At the r²SCAN+rVV10 level, an isolated slab with 6 metal-atom layers built from bulk non-polar Pbcn HfO2 in the (100) orientation (lattice allowed to relax in the film plane, areas evaluated as cut, nothing adsorbed, axes of the 4.9 × 5.7 × 5.2 Å cell) (remark: not checked against measurements) shows a layer-resolved ECoN averaged over both slab faces, cation layer 1 from the surface of 4.6, a layer-resolved ECoN averaged over both slab faces, cation layer 2 from the surface of 6.0 and a layer-resolved ECoN averaged over both slab faces, cation layer 3 from the surface of 5.9.